Calculated properties

- LiO2 (Pa-3): HSE06 (remark: doubtful: it includes the strain energy of another functional's geometry) ΔE_f -0.5 eV/atom
- LaZr₂Sn (Cmcm): TM (remark: doubtful: it includes the strain energy of another functional's geometry) ΔE_f -0.5 eV/atom
- VPd₆CuAu (Cm): PBEsol ΔE_f -0.1 eV/atom
- SrCa₂Te₃ (P3̄m1): r2SCAN ΔE_f -2.0 eV/atom
- Co₂Ni₃Cu₂ (I4mm): PBEsol ΔE_f 0.0 eV/atom
- Nb₄SnSe₈ (F4̄3m): HSE06 (remark: doubtful: it includes the strain energy of another functional's geometry) ΔE_f -0.9 eV/atom
- In3AlGaPAs4 (C2): HSE06 ΔE_f -0.4 eV/atom
- ordered Sr₁.₅Ca₀.₅AuP (Cm): HSE06 ΔE_f -0.9 eV/atom
- CuZrF₆ (C2/m): r2SCAN+rVV10 (remark: doubtful: it includes the strain energy of another functional's geometry) ΔE_f -3.2 eV/atom
- TiPtGe₂ (Pmc2₁): rev-vdW-DF2 (remark: doubtful: it includes the strain energy of another functional's geometry) ΔE_f -0.5 eV/atom
- SrOs2O6 (P-31m): HSE06 (remark: doubtful: it includes the strain energy of another functional's geometry) ΔE_f -1.3 eV/atom
- ZnGe2O5 (C2/c): HSE06 ΔE_f -1.7 eV/atom
- MoRhP (Pnma): SG4 (remark: doubtful: it includes the strain energy of another functional's geometry) ΔE_f -0.7 eV/atom
- Ba₄RhAu (P4/mmm): r2SCAN-L (remark: doubtful: it includes the strain energy of another functional's geometry) ΔE_f -0.4 eV/atom
- SrPtAuAl₅ (Imm2): r2SCAN ΔE_f -0.7 eV/atom
- Mg4Zr4Pd3AuIn4 (P-43m): r2SCAN ΔE_f -0.5 eV/atom